## hexagonal Sn₃Rh₆SrSb (P-6m2, #187)
r2SCAN meta-GGA results
EFG Vzz (Sr): -2.67 ×10²¹ V/m²
EFG asymmetry (Sr): 0.00
modulus of the strontium nuclear quadrupole coupling e²Qq/h: 19.7 MHz
highest ν_NQR(Sr): 3.28 MHz
EFG Vzz (Sn): 12.6 ×10²¹ V/m²
EFG asymmetry (Sn): 0.59

## AmSiF7 (P21)
r²SCAN shifted to the HSE06 gap results
refractive index at 589 nm for light polarized at 30° to a: 1.47
nb(589 nm): 1.48
n at 589 nm along the indicatrix axis 41° from the crystallographic c axis: 1.49

## cubic K₃OAt (Pm-3m, #221)
r²SCAN+rVV10 shifted to the HSE06 gap results
direct-transition absorption coefficient α(589 nm): 2.2 per μm
maximum theoretical PV efficiency for a 0.5-micrometer-thick absorber (direct absorption only): 21.8 %

## tetragonal IrCoBaP₂ (I-4m2, #119)
r2SCAN meta-GGA results
per-atom electron population of the occupied Ba(5p) states: 6.0
mean energy of the filled barium 5p states measured from the Fermi level: -14.14 eV
per-atom electron population of the occupied Co(3d) states: 8.0
mean energy of the filled cobalt 3d states measured from the Fermi level: -2.28 eV
per-atom electron population of the occupied Ir(5d) states: 8.0
mean energy of the filled iridium 5d states measured from the Fermi level: -4.44 eV